Simulation summary

1. rhombohedral RbSiH2F3 (#160): r2SCAN+rVV10 shear modulus 5 GPa, Young's modulus 13 GPa
2. Nd5NSe4 (C2/m): r2SCAN meta-GGA shear modulus 46 GPa, Young's modulus 116 GPa